Within r2SCAN meta-GGA, a freestanding sheet of NbS2 is found to have a work function φ of 5.46 eV.